Simulation summary

formula & symmetry & system & theory & calculated band gap [eV] \\
\hline
Mg$_{0.875}$Ni$_{0.125}$S & Fm$\bar{3}$m & substitutionally disordered alloy & HSE06 & 3.11 \\
Al$_{1.5}$Co$_{0.5}$O$_{3}$ & R$\bar{3}$c & substitutionally disordered alloy & HSE06 & 4.27 \\
CdGeAs$_{0.75}$P$_{1.25}$ & I$\bar{4}$2d & substitutionally disordered alloy & HSE06 & 1.24 \\
α-LaS2 & P21/c & - & r2SCAN & 0.94 \\